With DFT-r2SCAN, we obtain for HfCaRbF7 (Cmcm) a heat of formation of -4.0 eV atom⁻¹.
With DFT-HSE06, we obtain for HgKSb (P6_3/mmc) a heat of formation of -0.4 eV atom⁻¹.
Calculations on Ga5CoMg (P4/mmm) with DFT-r2SCAN yield a heat of formation of -0.1 eV atom⁻¹.
With DFT-r2SCAN, we obtain for InCa3P3 (Pnma) a net spin moment of 0.0 μB per atom.
Calculations on RbTaB2O6 (Cmcm) with DFT-r2SCAN yield a mean atomic volume of 15 Å3/atom.
With DFT-PBE, we obtain for MnCuKF6 (P-42_1m) a calculated band gap of 0.0 eV.
With DFT-r2SCAN, we obtain for PtNiSi (Pnma) a G-modulus of 62.8 GPa and a modulus of elasticity in tension of 172 GPa.
Calculations on BaAlF5 (C2/c) with DFT-r2SCAN yield a heat of formation of -4.0 eV atom⁻¹.
With DFT-r2SCAN, we obtain for Li4MgNiSn2 (R3m) a compression modulus of 50 GPa.
Calculations on CuCsTe4 (Pnnm) with r²SCAN+rVV10 yield a net spin moment of 0.0 μB per atom.
With PBEsol against the same mixture, we obtain for Fe4Li2S7 (P1) (compare: mixture) a PBEsol energy relative to the mixture of competing phases of 215 meV/atom.
With r²SCAN+U, we obtain for NiFe2O4 (P-1) a mean atomic volume of 10 Å3/atom.
With DFT-PBE, we obtain for Tl5Nd3 (Cmcm) (remark: 4f moments left out) a net spin moment of 0.0 μB per atom.
With DFT-r2SCAN, we obtain for NaAlS2O8 (C2/m) a crystal density of 2.88 g/cm³, a formation energy ΔE_cp relative to the most competing phases of -5 meV/atom and a cohesive energy (E_coh) of 4.79 eV atom⁻¹. Experimentally, NaAlS2O8 (C2/m) has a density of 2.85 g/cm³ (monoclinic).
With DFT-r2SCAN, we obtain for Fe3Li3Te2O12 (P1) a maximum atomic magnetic moment μ_max of 3.87 Bohr magnetons, a magnetic polarization J of 0.00 T and an energy gain of the FM state over the most stable alternative spin configuration of -78 meV per magnetic atom.
With DFT-r2SCAN, we obtain for Ti4CN3 (Pm-3m) a crystal density of 5.30 g/cm³, a cohesive energy (E_coh) of 6.82 eV atom⁻¹ and a N(E_F) of 0.36 per eV per atom.